Computed values

[r2SCAN+rVV10] Na₂NpSe₃ [C2/m, #12]: cell volume per atom = 26 Å3/atom